{"formula": "In-Zn-O in the amorphous phase (In:Zn at. ratio 1:5)", "case": "O atom (bonded to 1 In and 3 Zn; 2.86 Å from the defect) at an O vacancy holding two H (charge +2; as one H on metal and a hydroxyl; the missing O was bonded to 2 In and 2 Zn; nearest metals Zn at 1.8 Å, In at 2.4 Å, In at 2.4 Å, Zn at 2.8 Å and Zn at 3.6 Å)", "xc": "HSE06 on r2SCAN geometries", "remark": "such values missed their lab check; a learned potential made the glass", "quadrupole coupling C_Q of ¹⁷O [MHz]": -3.23}
{"formula": "amorphous In-Ga-Zn oxide (In:Ga:Zn = 4:1:1)", "case": "O atom (bonded to 4 In at 2.10 to 2.22 Å), defect-free, quenched sample 7", "xc": "r2SCAN with semicore states", "remark": "such values missed their lab check; a learned potential made the glass; the sign means little, as η is near 1", "quadrupole coupling C_Q of ¹⁷O [MHz]": -2.11}